HSE06 gives a vacancy on the aluminum sublattice adjacent to a substitutional boron impurity at the aluminum site (V_{Al}–B_{Al}) in AlN (aluminum nitride) (charge -1, spin 1, about C1 symmetry, nucleus: N with 3 Al at 1.87 Å, 3.49 Å from the atom with the most spin) an isotropic ¹⁴N hfcc of 14.3 MHz, a ¹⁴N anisotropic hyperfine constant b (A∥ = a + 2b) of 17.6 MHz, an e²Qq/h (¹⁴N) of 5.02 MHz, a ηQ of 0.02, an integrated spin magnetization in the atom's Voronoi volume of 0.762 electrons and an integrated s spin density inside the atomic PAW sphere of 0.020 electrons.